Calculations on a zirconium-on-indium substitution (Zr_{In}) in orthorhombic In₂Se₃ in Imm2 (Δμ at the growth limit of lowest defect ΔHf) with r²SCAN+rVV10 with HSE06 band edges yield a ΔHf (EF = E_VBM + Eg/2) of 1.54 eV.
With r²SCAN+rVV10 with HSE06 band edges, we obtain for a lithium-on-strontium substitution (Li_{Sr}) in orthorhombic Sr₂MgBiSb in Cmc2₁ (Wyckoff site 4a, x = 0, y = 0.03, z = 0) a transition level ε(0/-) measured from the VBM of 0.03 eV and a transition level ε(0/-) measured down from the CBM of 1.15 eV.
With r2SCAN, we obtain for the monoclinic CaP₄(100) surface in P2₁/c (terminated by half a layer of Ca over P) a directionally averaged tensile surface stress of -0.8 N/m.
Calculations on a vacancy on the silicon sublattice (V_{Si}) in trigonal BaCa₂MgSi₂O₈ in P3̄ with r²SCAN with HSE06 band edges yield a no. of unpaired electrons for defect charge +3 of 1, a no. of unpaired electrons for defect charge +2 of 0.00, a no. of unpaired electrons for defect charge +1 of 1, a no. of unpaired electrons for defect charge 0 of 0.00, a no. of unpaired electrons for defect charge -1 of 1 and a no. of unpaired electrons for defect charge -3 of 1.
With HSE06, we obtain for Mg on Al's site in InAlN2 in I-42d a transition level ε(0/-) measured from the VBM of 0.54 eV and a transition level ε(0/-) measured down from the CBM of 2.00 eV.
Calculations on the tetragonal V₅Si₃(110) surface (terminated by 2 Si over 2 V) with r2SCAN yield a work function Φ of 4.80 eV.
Calculations on a nitrogen-on-oxygen substitution adjacent to interstitial hydrogen (N_{O}–Hᵢ) in tetragonal HfSiO₄ in I4₁/amd with HSE06 yield a metastable transition level ε(5+/4+) measured from the VBM of 0.46 eV, a metastable transition level ε(5+/4+) measured down from the CBM of 6.78 eV, a metastable transition level ε(4+/3+) measured from the VBM of 0.88 eV, a metastable transition level ε(4+/3+) measured down from the CBM of 6.36 eV, a metastable transition level ε(3+/2+) measured from the VBM of 0.16 eV and a metastable transition level ε(3+/2+) measured down from the CBM of 7.08 eV.
Calculations on a chromium-on-silver substitution (Cr_{Ag}) in tetragonal Ag₆SiO₄(SeO₄) in I4₁/amd (16f site at (0.2, 0, 0), in equilibrium with the host's decomposition products) with r²SCAN with HSE06 band edges (remark: further charges may be stable) yield a formation energy in the +3 charge state with the Fermi level at the valence band maximum of 4.57 eV and a formation energy in the +1 charge state with the Fermi level at the valence band maximum of 3.62 eV.
Calculations on a carbon-on-oxygen substitution adjacent to interstitial hydrogen (C_{O}–Hᵢ) in β-Ga₂O₃ with PBE0 yield an association energy for (C_{O}-Hᵢ)⁺ formed from C_{O}⁰ + Hᵢ⁺ (> 0 is attractive) of 0.11 eV and an association energy for (C_{O}-Hᵢ)⁻ formed from C_{O}²⁻ + Hᵢ⁺ (> 0 is attractive) of 2.53 eV.
Calculations on the monoclinic CuMg₉O₁₀(301̄) surface in C2/m (terminated by CuMg₉O₁₀ over CuMg₉O₁₀) with r2SCAN yield an outward shift δz of outer Mg atoms with respect to mid-slab of -0.01 angstrom and an outward shift δz of outer Cu atoms with respect to mid-slab of 0.14 angstrom.
Calculations on Sb vacancy in Al2SbAs in I-42d (in the growth that favours it most) with r²SCAN+rVV10 with HSE06 band edges (remark: further charges may be stable) yield a formation energy in the +3 charge state with the Fermi level at the valence band maximum of 2.33 eV, a formation energy in the +2 charge state with the Fermi level at the valence band maximum of 2.44 eV, a formation energy in the +1 charge state with the Fermi level at the valence band maximum of 2.49 eV, a formation energy in the 0 charge state with the Fermi level at the valence band maximum of 3.47 eV, a formation energy in the -1 charge state with the Fermi level at the valence band maximum of 4.38 eV and a formation energy in the -2 charge state with the Fermi level at the valence band maximum of 6.10 eV.
Calculations on a carbon-on-arsenic substitution (C_{As}) in hexagonal Rb₂Zn₂AsP in P6̄m2 with r²SCAN+rVV10 with HSE06 band edges yield a transition level ε(0/-) measured from the VBM of 0.14 eV and a transition level ε(0/-) measured down from the CBM of 1.04 eV.
Calculations on the cubic Pt₃Al(111) surface in Pm3̄m (terminated by Pt₃Al over Pt₃Al) with r2SCAN yield a work function Φ of 5.09 eV.
With r²SCAN with HSE06 band edges, we obtain for an yttrium-on-tin substitution (Y_{Sn}) in rutile SnO₂ (remark: further charges may be stable) a ZPL (e⁻ capture at q = 0) of 1.97 eV, a Franck-Condon shift dFC for capture of an electron by a center of charge 0 of 1.07 eV, an average phonon energy for electron capture in charge state 0 of 50 meV, a lower bound on the Huang–Rhys factor S for electron capture in charge state 0 of 21.3, a classical nonradiative multiphonon (NMP) barrier for electron capture in charge state 0 of 0.19 eV and an Eem (radiative e⁻ capture, initial charge 0) of 0.90 eV.
With HSE06, we obtain for the (110) surface of Ca2ZnN2 in I4/mmm (ending in Ca2ZnN2 over Ca2ZnN2, from the bulk band edges) an ionization energy of 3.97 eV.
With r²SCAN+U, we obtain for the trigonal CoAs₂O₆(101̄2) surface in P3̄1m (terminated by O over As) a magnetization integrated within the sphere around each topmost Co atom of 2.57 μ_B.
Calculations on a nitrogen-on-sulfur substitution (N_{S}) in tetragonal Ag₂GaAlS₄ in I4̄ with r²SCAN with HSE06 band edges yield a transition level ε(0/-) measured from the VBM of 0.85 eV and a transition level ε(0/-) measured down from the CBM of 1.86 eV.
With HSE06, we obtain for the tetragonal BiOS(103) surface in I4/mmm (terminated by O over S, from the bulk band edges) an ionization energy of 5.41 eV.
With HSE06, we obtain for a chlorine-on-oxygen substitution (Cl_{O}) in cubic Ca₄Al₆O₁₃ in I4̄3m (Wyckoff site 2a, x = 0, y = 0, z = 0) (remark: further charges may be stable) a transition level ε(+/-) measured from the VBM of 5.37 eV and a transition level ε(+/-) measured down from the CBM of 0.19 eV.
With r2SCAN, we obtain for a dilute yttrium-on-vanadium substitution (Y_{V}) in beta-V₃S (remark: with a chemical potential of 0.0 eV for the replaced atom) an E_sol relative to the pure solute element of 1.80 eV.
With r²SCAN with HSE06 band edges, we obtain for a vacancy on the oxygen sublattice (V_{O}) in ZrCuSiAs-type LaZnAsO (remark: further charges may be stable) a ZPL (e⁻ capture at q = +2) of 0.78 eV, a Franck-Condon shift dFC for capture of an electron by a center of charge +2 of 0.48 eV, an average phonon energy for electron capture in charge state +2 of 29 meV, a lower bound on the Huang–Rhys factor S for electron capture in charge state +2 of 16.7 and a classical nonradiative multiphonon (NMP) barrier for electron capture in charge state +2 of 0.05 eV.
With r²SCAN with HSE06 band edges, we obtain for an aluminum-on-magnesium substitution (Al_{Mg}) in rhombohedral Mg₃WO₆ in R3̄ a transition level ε(+/0) measured from the VBM of 3.92 eV and a transition level ε(+/0) measured down from the CBM of 0.89 eV.
With r2SCAN, we obtain for the tetragonal LaY₄In₅(110) surface in P4/mmm (terminated by LaY₄In₅ over LaY₄In₅) an outward shift δz of outer La atoms with respect to mid-slab of 0.17 angstrom and an outward shift δz of outer Y atoms with respect to mid-slab of 0.09 angstrom.
Calculations on Co on W's site in beta-La2WO6 in P212121 (site 4a at 0.05 0.73 0.82) with r²SCAN with HSE06 band edges (remark: further charges may be stable) yield a transition level ε(2+/0) measured from the VBM of 0.97 eV, a transition level ε(2+/0) measured down from the CBM of 3.78 eV, a transition level ε(0/-) measured from the VBM of 1.26 eV, a transition level ε(0/-) measured down from the CBM of 3.48 eV, a transition level ε(-/2-) measured from the VBM of 1.98 eV and a transition level ε(-/2-) measured down from the CBM of 2.77 eV.